Computed values

- Sb substituting for Cu at the Σ9 (221)[1$\bar{1}$0] symmetric tilt grain boundary in fcc Cu, 0.39 nm² of boundary per Sb atom, tensile test along the boundary normal at T = 0 K, in-plane lattice constants held fixed, 80-site bicrystal, shortest in-plane dimension 5.1 Å, boundary separation 12 Å: PBEsol (remark: not checked against measurements; usually a few % past an instability) peak normal stress σ$_{max}$ in an ab initio tensile test 14.7 GPa